Simulation summary

## copper (Cu) (space group Fm3̄m, no. 225), ordered alloy with As on 1 of 16 Cu sites, neutral Cu15As cell of symmetry Im-3m, in tension along [110], other stresses relaxed
DFT-r2SCAN results
volume change (at 10% tensile strain): 1.4 %